DFT results

Calculations on the (001) surface of MoMn2P12 (space group C2/c) (ending in P over Mn) with r2SCAN yield a work function φ of 4.94 eV.

With r2SCAN, we obtain for N_O-Hᵢ in quartz (SiO₂) (space group P3₂21) (remark: N_O–H_i(-2) is lower with its parts further apart) a binding energy of the complex (N_O⁻ + Hᵢ⁻ ⇌ (N_O-Hᵢ)²⁻, energy cost of separating the pair) of -0.93 eV.

With HSE06, we obtain for ZrGeTe₃Se (space group Cmc2₁) a calculated energy band gap of an isolated layer of 1.17 eV.

Calculations on Vac_As-mediated Se_As diffusion in zinc-blende AlAs (space group F-43m) (2+ charge state) with r2SCAN (remark: The guest and the vacancy have formal charges of one sign, so they may repel, and be kept together only by the definition) yield an E_mig for 3D diffusion of 2.39 eV and an energy of the highest saddle point for an impurity jump of 2.13 eV.

With r2SCAN with HSE06 band edges, we obtain for the point defect P_In in In₃AlP₄ (space group P-43m) (in the growth that favours it most) an E_form (E_F at midgap) of 1.78 eV.

With r2SCAN, we obtain for the (0001) surface of GdNi4B (space group P6/mmm) (ending in GdNi2 over 3 Ni) a work function φ of 4.02 eV.

Calculations on Li2Nb4O11 (space group C2/m) with r2SCAN+rVV10 yield an electron affinity of the monolayer of 4.04 eV, an out-of-plane distance between a layer's outermost nuclei of 5.94 Å, an interlayer d-spacing of the bulk of 7.40 Å and a shortest interlayer contact distance d_min of 2.59 Å.

Calculations on the (101) surface of Sr2CoN2 (space group I4/mmm) (ending in Sr over N, from the bulk band edges) with r2SCAN yield an E_vac − E_CBM of 1.47 eV.

Calculations on a (110)-oriented filled skutterudite NdFe₄Sb₁₂ surface (top layer a half layer of Sb, then Fe₂Sb₂) with r2SCAN yield a work function φ of 4.59 eV.

With r2SCAN, we obtain for Ag₂GaAlS₄ (space group I-4) an E_above_hull of 1 meV per atom, a crystal binding energy relative to isolated atoms of 3.77 eV/atom and a density of 4.28 g/cm3.

Calculations on the point defect Vac_Si in Ag₂CdSiTe₂Se₂ (space group C2) with r2SCAN+rVV10 with HSE06 band edges yield a number of unpaired electrons in the +2 charge state of 0.00, a number of unpaired electrons in the 0 charge state of 0.00 and a number of unpaired electrons in the -1 charge state of 1.

With r2SCAN+rVV10 with HSE06 band edges, we obtain for O vacancy in dehydroxylated pyrophyllite (Al2Si4O11) (space group P-1) (site 1a at 0 0 0) a (2+/+) thermodynamic transition level above the valence band edge of 1.80 eV, a (2+/+) thermodynamic transition level below the conduction band edge of 4.32 eV, a (+/0) thermodynamic transition level above the valence band edge of 2.23 eV, a donor ionization energy (+/0) of 3.89 eV, an acceptor ionization energy (0/-) of 6.09 eV and a (0/-) thermodynamic transition level below the conduction band edge of 0.02 eV.